When Sr(Zn)^0 (4-fold site) in Sr2Zn3SnGe4 in P-4m2, tetragonal (supercell of 30 atoms) is calculated with r2SCAN meta-GGA, the mean outward NN displacement Δr around the defect is 0.239 Å and the maximum change in position of a host atom is 0.251 Å.